First-principles data

| formula | case | functional | remark | lower limit of log10 of the uptake rate on TiN(100) over that on Si3N4 (350 °C) | upper limit of log10 of the uptake rate on TiN(100) over that on Si3N4 (350 °C) |
|---|---|---|---|---|---|
| bare TiN(100) substrate compared with an amorphous Si3N4 substrate exposing 4.3 NH2 and 4.3 NH sites per nm² | initial uptake of RuO4 after the inhibitor trimethoxy(propyl)silane (100 Pa; a full layer wherever it stays), precursor partial pressure 10 Pa | transition-state theory on rev-vdW-DF2//r²SCAN+rVV10 (no better than guessing on published processes) | this method missed its lab check on sticking probabilities; first steps on ideal surfaces, not a film's selectivity; one patch of a glass that a learned potential made; the limits are for a further step that takes 1 s or no time; the slab has a lower form; this approach missed its lab check on selectivity | 7.8 | 10.1 |